{"compound": "zincblende zinc sulfide", "space_group": "#216", "system": "Ag-on-Zn substitution (Ag_Zn), charge -1, atom: S with 3 Zn at 2.28 Å and 1 Ag at 2.49 Å, 2.5 Å from the defect", "method": "HSE06 ΔSCF on r2SCAN geometries", "remark": "such values missed their lab check, which had only other elements", "core-level S 2p binding-energy shift (relative to the perfect crystal) [eV]": -0.85}